Formula; Symmetry; System; Functional; Remark; Result
AuCaSrSi3; Fmmm; neutral vacant calcium site, 24-atom host supercell; r²SCAN+SOC; -; density of states within about 0.4 eV of the Fermi energy 0.275 states/eV per atom
Nb2FeBa3O9; P-3m1; -; r2SCAN; doubtful; density of states within about 0.4 eV of the Fermi energy 0.131 states/eV per atom
SrAs3; C2/m; -; LDA; -; density of states within about 0.4 eV of the Fermi energy 0.164 states/eV per atom
CuCo8Hf3; R3m; neutral cobalt-on-hafnium antisite defect (next to 12 Co, 3 Cu and 1 Hf), 36-atom host supercell; r2SCAN; -; "density of states within about 0.4 eV of the Fermi energy 0.853 states/eV per atom; spin polarization around the Fermi energy -50.57 %; net spin magnetic moment per cell 33.65 μB; largest local magnetic moment (spin contribution) 2.053 μB"
AlY2MgN; P4/mmm; neutral magnesium-on-aluminum antisite defect, 40-atom host supercell; HSE12s; -; density of states within about 0.4 eV of the Fermi energy 0.191 states/eV per atom
AlNb2C MAX phase; P63/mmc; -; N12; -; density of states within about 0.4 eV of the Fermi energy 0.367 states/eV per atom
Ir5Ta3; Cmmm; neutral vacant iridium site (site 2 of 3), 32-atom host supercell; HSE06; -; density of states within about 0.4 eV of the Fermi energy 0.463 states/eV per atom
GaCoIrV; F-43m; substitutional gold on the cobalt site, 1 of 8 replaced; r2SCAN; -; "density of states within about 0.4 eV of the Fermi energy 0.487 states/eV per atom; spin polarization around the Fermi energy 61.88 %; net spin magnetic moment per cell 17.56 μB; largest local magnetic moment (spin contribution) 1.698 μB"
Al5Mo; R-3c; -; HSE06; -; density of states within about 0.4 eV of the Fermi energy 0.228 states/eV per atom
Ni3Si4; P-1; -; mBEEF; -; density of states within about 0.4 eV of the Fermi energy 0.312 states/eV per atom
BiPd2Te3; P-3m1; substitutional selenium on the tellurium site, 1 of 18 replaced; HSEsol; -; density of states within about 0.4 eV of the Fermi energy 0.389 states/eV per atom
Mo3W6Nb2; C2/m; -; PBEsol; -; density of states within about 0.4 eV of the Fermi energy 0.496 states/eV per atom
InWO4; Pmmm; -; HSE06; -; density of states within about 0.4 eV of the Fermi energy 0.179 states/eV per atom
TaMo2; I4/mmm; -; HSE06; -; density of states within about 0.4 eV of the Fermi energy 0.368 states/eV per atom
ZnIr3; I4/mmm; substitutional gallium on the zinc site, 1 of 8 replaced; SOGGA; -; density of states within about 0.4 eV of the Fermi energy 0.613 states/eV per atom
Al4CuNiRu2; Pmmm; -; HSE06; -; density of states within about 0.4 eV of the Fermi energy 0.187 states/eV per atom
Ga3Zn3V; R-3m; neutral native vanadium interstitial, 28-atom host supercell; HSE06; -; density of states within about 0.4 eV of the Fermi energy 0.259 states/eV per atom
CdLa3O4; Pm-3m; -; r²SCAN-L; -; density of states within about 0.4 eV of the Fermi energy 0.385 states/eV per atom
Ni7W; P-6m2; -; r²SCAN-L; doubtful: the average over energy may be far from the value at the Fermi level itself, and can even change the other way; density of states within about 0.4 eV of the Fermi energy 1.273 states/eV per atom
Ga2CdHf; C2/m; -; PBEsol; -; density of states within about 0.4 eV of the Fermi energy 0.318 states/eV per atom
PdAu2Zn5; C2/m; -; optB88-vdW; -; density of states within about 0.4 eV of the Fermi energy 0.234 states/eV per atom
Nb2ScSi2; P4/mbm; neutral vacant silicon site, 30-atom host supercell; PBEsol; -; density of states within about 0.4 eV of the Fermi energy 0.656 states/eV per atom
Ga4Pt3RuY2; P-4m2; neutral ruthenium-on-platinum antisite defect (5-fold site), 40-atom host supercell; EV93; -; density of states within about 0.4 eV of the Fermi energy 0.513 states/eV per atom
SrIrZnO5; C2/c; neutral Sr-on-Zn antisite, 32-atom cell; HSE06; -; "density of states within about 0.4 eV of the Fermi energy 0.005 states/eV per atom; net spin magnetic moment per cell 12 μB; largest local magnetic moment (spin contribution) 1.337 μB"